DFT-PBE gives PbSi7 (R3m) (remark: doubtful: it includes the strain energy of another functional's geometry) a ΔEf of 0.21 eV per atom.

DFT (LDA) gives W3AlC2 (P63/mmc) (remark: doubtful: it includes the strain energy of another functional's geometry) a ΔEf of 0.10 eV per atom.

DFT-PBEsol gives LaRu2As2 (I4/mmm) (remark: doubtful: it includes the strain energy of another functional's geometry) a ΔEf of -0.76 eV per atom.

r²SCAN+D3(BJ) predicts that In4SeS3 (P-3m1) (ordered, space group P-3m1, 17% unlike pairs) has a ΔEf of -0.72 eV per atom.

r²SCAN+rVV10 gives MgZnGe2O6 (R3) a ΔEf of -2.12 eV per atom.

PET-OMat-S (machine-learned potential) gives Ti4VN5 (R-3m) a ΔEf of -1.63 eV per atom.

MACE-MPA-0 (machine-learned potential) gives Mg3ZnO4 (Cmmm) a ΔEf of -2.49 eV per atom.

DFT-PBE predicts that Al2AsSb (R3m) has a ΔEf of -0.29 eV per atom.